Simulation summary

Compound; Symmetry; System; Method; Remark; Volume [Å³ per atom]
CrRh2Sn; I4/mmm, tetragonal; uniaxial [110] strain of -1%; SevenNet-l3i5 (machine-learned potential); -; 15.3
Ni4SeO3; I-42m, tetragonal; -; hybrid DFT (HSE06); -; 11.8
CdHgZn4S2Te4; C222, orthorhombic; -; vdW-DF3-opt2; -; 27.4
Mn2CoGe; F-43m; -; r2SCAN+rVV10; doubtful: the run may have ended in a false, metastable or unconverged electronic or spin state; 13.0
TiZrCu; I4mm, tetragonal; -; MACE-MPA-0 (machine-learned potential); -; 17.4
AgCuMgSnTe4; I-4, tetragonal; uniaxial [001] strain of +2%; DFT (LDA); -; 30.7
TiIrCu; Cmcm; at 5 GPa; DFT-PBEsol; -; 13.4
LiCdP; P63mc, hexagonal; -; optPBE-vdW; -; 19.6
InGa5Sb6; P3m1, trigonal; -; DFT (r2SCAN); -; 29.9
Sr2N2Cl; C2/c, monoclinic; -; DFT-PBEsol; -; 19.2
HfTiSi; P4/nmm, tetragonal; uniaxial [110] strain of +0.8%; DFT (r2SCAN); -; 17.2
V4GaGe; P4/mmm; -1% biaxial strain in the (001) plane; SevenNet-l3i5 (machine-learned potential); -; 13.8
Na2MoBr6; R-3; -3% uniaxial strain along [11-20]; r2SCAN+rVV10; -; 28.0
Pt2Cu5Ni; I4/mmm, tetragonal; -; MACE-MPA-0 (machine-learned potential); -; 12.8
Sc2Te2Se; Cc; -; hybrid DFT (HSE06); -; 28.2
cobalt metastannate (CoSnO3); R-3, rhombohedral; -; SevenNet-l3i5 (machine-learned potential); -; 11.8